First-principles data

PtRu2GaAl2 (#65) by DFT-PBEsol → total DOS at the Fermi energy 0.223 states/eV per atom
rock-salt HfC (Fm-3m), (110) surface, 6.5 Å film by DFT (LDA) (remark: doubtful) → total DOS at the Fermi energy 0.292 states/eV per atom
AgSi4 (#69), (100) facet, 4.9 Å slab by DFT-PBEsol → total DOS at the Fermi energy 0.224 states/eV per atom
RuCoGa2 (#123), (110) facet, 6.2 Å slab by DFT-PBE → total DOS at the Fermi energy 1.237 states/eV per atom
TiAl2 (I41/amd), (001) surface, 18.1 Å film by DFT-PBEsol → total DOS at the Fermi energy 0.377 states/eV per atom
L12 FeNi3 (Pm-3m), (111) surface, 4.0 Å film by DFT (LDA) (remark: doubtful) → total DOS at the Fermi energy 1.337 states/eV per atom
W2Re (#69), (001) facet, 19.8 Å slab by DFT-PBEsol → total DOS at the Fermi energy 0.850 states/eV per atom
1T-TiSSe, ultrathin sheet, 3-layer slab by DFT-PBEsol → total DOS at the Fermi energy 0.232 states/eV per atom